Calculated properties

LDA gives Sc3ZnAl2 [P4/mmm, #123] (biaxially strained by +3% in the (110) plane) a near-Fermi-level density of states (DOS, window half-width ≈ 0.2 eV) of 0.623 states/eV per atom, a strain energy of 19.03 meV atom⁻¹ and an avg. in-plane stress (+ = tension) of 5.286 GPa. optPBE-vdW gives SnSi3 [P-6m2, #187] a near-Fermi-level density of states (DOS, window half-width ≈ 0.2 eV) of 0.114 states/eV per atom. r2SCAN+rVV10 predicts that Hf3NbN4 [Pmmm, #47] has a near-Fermi-level density of states (DOS, window half-width ≈ 0.2 eV) of 0.311 states/eV per atom. PBEsol gives SrMgAu2Si2 [P-3m1, #164] a near-Fermi-level density of states (DOS, window half-width ≈ 0.2 eV) of 0.357 states/eV per atom, a shear modulus (VRH average) of 41.11 GPa, an isotropic Young's modulus in the Voigt–Reuss–Hill (VRH) scheme of 105.4 GPa, a C11 of 179.4 GPa, a C12 of 69.94 GPa and a C13 of 48.55 GPa. PBEsol gives HfMoS3Te [P3m1] (on the lattice of TiMoS3Te) a near-Fermi-level density of states (DOS, window half-width ≈ 0.2 eV) of 0.287 states/eV per atom. r²SCAN predicts that CrAu2 [P63/mmc, #194] (remark: not the ground state) has a near-Fermi-level density of states (DOS, window half-width ≈ 0.2 eV) of 0.519 states/eV per atom, a spin polarization P close to the Fermi level of 26.76 % and a largest single-site spin moment (m_max) of 3.945 μB. TPSS gives Zr3S4Te2 [P-3m1, #164] a near-Fermi-level density of states (DOS, window half-width ≈ 0.2 eV) of 0.253 states/eV per atom. r²SCAN gives Nb2ZrTiN4 [P3m1] a near-Fermi-level density of states (DOS, window half-width ≈ 0.2 eV) of 0.331 states/eV per atom. LDA gives NiCuGa2 [I-4m2, #119] a near-Fermi-level density of states (DOS, window half-width ≈ 0.2 eV) of 0.342 states/eV per atom and an average Fermi velocity of 6.800 10⁵ m/s. PBEsol gives VRh [Cmmm, #65] (biaxially strained by +4.5% in the (100) plane) a near-Fermi-level density of states (DOS, window half-width ≈ 0.2 eV) of 0.821 states/eV per atom, an average Fermi velocity of 2.378 10⁵ m/s, a strain energy of 51.42 meV atom⁻¹ and an avg. in-plane stress (+ = tension) of 13.61 GPa. PBEsol gives Cu3AsSe4 [I-42m, #121] a near-Fermi-level density of states (DOS, window half-width ≈ 0.2 eV) of 0.334 states/eV per atom. PBEsol predicts that rock salt ZrN [Fm-3m, #225] (+6.75% [001]/[110] shear strain) has a near-Fermi-level density of states (DOS, window half-width ≈ 0.2 eV) of 0.312 states/eV per atom, an average Fermi velocity of 10.25 10⁵ m/s and a shear stress component of 8.132 GPa. LAK gives Mg3Ga [I4/mmm] a near-Fermi-level density of states (DOS, window half-width ≈ 0.2 eV) of 0.369 states/eV per atom and an average Fermi velocity of 10.67 10⁵ m/s. SCAN+rVV10 gives HfZn2Ge [P4/mmm, #123] a near-Fermi-level density of states (DOS, window half-width ≈ 0.2 eV) of 0.314 states/eV per atom and an average Fermi velocity of 8.095 10⁵ m/s. r²SCAN gives YPdZn2Al [Imm2, #44] a near-Fermi-level density of states (DOS, window half-width ≈ 0.2 eV) of 0.484 states/eV per atom, a shear modulus (VRH average) of 25.19 GPa, an isotropic Young's modulus in the Voigt–Reuss–Hill (VRH) scheme of 69.47 GPa, a VRH Poisson's ratio of 0.379, a polycrystalline longitudinal elastic wave velocity v_l of 4.477 km s⁻¹ and a transverse acoustic velocity v_T in polycrystalline form of 1.976 km s⁻¹. r²SCAN predicts that Hf4InGeN2 [P-6m2] (on the lattice of Hf4InSnN2) has a near-Fermi-level density of states (DOS, window half-width ≈ 0.2 eV) of 0.364 states/eV per atom. HISS predicts that Hf4C3O [Cmmm] has a near-Fermi-level density of states (DOS, window half-width ≈ 0.2 eV) of 0.175 states/eV per atom. vdW-DF2 predicts that PtCu3 [P63/mmc, #194] has a near-Fermi-level density of states (DOS, window half-width ≈ 0.2 eV) of 0.362 states/eV per atom and a relative energy E_rel (reference: Pm-3m structure) of 17.18 meV atom⁻¹. SOGGA11 gives half-Heusler ErPtBi a near-Fermi-level density of states (DOS, window half-width ≈ 0.2 eV) of 2.742 states/eV per atom, an average Fermi velocity of 0.695 10⁵ m/s, a spin polarization P close to the Fermi level of -91.35 % and a largest single-site spin moment (m_max) of 2.628 μB. PBEsol gives HfPdZnSi2 [I-4m2] a near-Fermi-level density of states (DOS, window half-width ≈ 0.2 eV) of 0.268 states/eV per atom, a shear modulus (VRH average) of 53.54 GPa, an isotropic Young's modulus in the Voigt–Reuss–Hill (VRH) scheme of 144.3 GPa, a C11 of 213.3 GPa, a C12 of 133.0 GPa and a C13 of 123.8 GPa. r²SCAN gives Ti2SiGe [Amm2] a near-Fermi-level density of states (DOS, window half-width ≈ 0.2 eV) of 0.367 states/eV per atom, an average Fermi velocity of 2.882 10⁵ m/s, a direction-averaged Drude plasma frequency of 2.594 eV and a ⟨ρλ⟩ (orientational average) of 28.61 10⁻¹⁶ Ω m². HSE06 gives TiCuB [Cmcm] (-0.75% biaxial strain in the (001) plane) a near-Fermi-level density of states (DOS, window half-width ≈ 0.2 eV) of 0.264 states/eV per atom, a strain energy of 1.493 meV atom⁻¹ and an avg. in-plane stress (+ = tension) of -2.926 GPa. LDA gives In4N2PAs [Pm] a near-Fermi-level density of states (DOS, window half-width ≈ 0.2 eV) of 0.159 states/eV per atom. LDA gives Sn3InN [Pm-3m, #221] a near-Fermi-level density of states (DOS, window half-width ≈ 0.2 eV) of 0.489 states/eV per atom. HSE06 predicts that TiSTe [P-3m1, #164] (biaxially strained by -4.5% in the (0001) plane) has a near-Fermi-level density of states (DOS, window half-width ≈ 0.2 eV) of 0.369 states/eV per atom. PBEsol gives AuIn [I41/amd, #141] a near-Fermi-level density of states (DOS, window half-width ≈ 0.2 eV) of 0.400 states/eV per atom. PBEsol predicts that La4SnSe3 [I4/mmm, #139] (+1.6% strain applied along the [100] axis) has a near-Fermi-level density of states (DOS, window half-width ≈ 0.2 eV) of 0.461 states/eV per atom, a strain energy of 3.587 meV atom⁻¹ and a σ_uniaxial (tensile > 0) of 2.370 GPa. SG4 gives NiRu2 [P-3m1] (on the lattice of NiCu2) a near-Fermi-level density of states (DOS, window half-width ≈ 0.2 eV) of 1.242 states/eV per atom, an average Fermi velocity of 3.970 10⁵ m/s, a direction-averaged Drude plasma frequency of 8.464 eV, an in-plane Drude plasma frequency of 9.041 eV, a Drude plasma energy ħω_p along the c axis of 7.172 eV and a ⟨ρλ⟩ (orientational average) of 3.844 10⁻¹⁶ Ω m². r2SCAN+SOC predicts that YNi2Si2 [I4/mmm, #139] (biaxially strained by +2% in the (110) plane, cell otherwise fixed) has a near-Fermi-level density of states (DOS, window half-width ≈ 0.2 eV) of 0.616 states/eV per atom, a strain energy of 11.71 meV atom⁻¹ and an avg. in-plane stress (+ = tension) of 6.015 GPa. r²SCAN predicts that Hf2CN [P63/mmc] has a near-Fermi-level density of states (DOS, window half-width ≈ 0.2 eV) of 0.318 states/eV per atom. r2SCAN+D3(BJ)+SOC predicts that BaSc2AgZn [I4mm] has a near-Fermi-level density of states (DOS, window half-width ≈ 0.2 eV) of 1.077 states/eV per atom. AM05 gives Al2BiSbTe4 [P2/m, #10] a near-Fermi-level density of states (DOS, window half-width ≈ 0.2 eV) of 0.483 states/eV per atom.